Calculated properties

r2SCAN+rVV10 run on C26H32Cd2N6O12 in P-1 finished: electron effective mass m* = 11.00 mₑ
r2SCAN + spin-orbit coupling run on CsRbNaSb in P-3m1 finished: r²SCAN bandgap including SOC = 0.69 eV
r2SCAN run on Ti₂ReHg in P4/mmm finished: spectral reflectance R(λ) at 450 nm = 55 %, spectral reflectance R(λ) at 550 nm = 47 %, spectral reflectance R(λ) at 633 nm = 49 %, spectral reflectance R(λ) at 650 nm = 50 %
HSE06 run on TlMnAlF₆ in Imma finished: calculated lowest direct bandgap = 4.71 eV, calculated band gap including spin-orbit coupling = 4.31 eV
r2SCAN+rVV10 run on SrAlBi in Pnma finished: average volume of strontium atoms by Bader partitioning = 21.1 Å3, average volume of aluminum atoms by Bader partitioning = 23.7 Å3, average volume of bismuth atoms by Bader partitioning = 50.4 Å3
r2SCAN run on Ta₄W₃Al in Pmmm finished: plasma energy = 4.01 eV, √⟨v_F²⟩ = 4.61 ×10⁵ m/s, ρλ = 15.2 ×10⁻¹⁶ Ω m², lowest plasma frequency ω_p = 3.30 eV, largest intraband plasma frequency = 5.04 eV, product of resistivity and electron mean free path along the most favourable axis = 9.91 ×10⁻¹⁶ Ω m²
r2SCAN+rVV10 shifted to the HSE06 gap run on CuAlBr₃Cl in P1 finished: threshold energy for direct absorption of 1 per micrometer = 4.42 eV, calculated E_onset − E_g = 0.14 eV, threshold energy for direct absorption of 10 per micrometer = 5.60 eV, α_dir(589 nm) = 0.00 per μm, ideal solar cell efficiency for a 0.5 μm thick absorber with direct absorption only = 0.0 %
r2SCAN run on CrPd₃Pt₄ in I4/mmm finished: incompressibility = 220 GPa